1. Zn3Au2 [No. 164]: r2SCAN reflection dip wavelength λ_dip 660 nm, R at the reflectance dip 60 %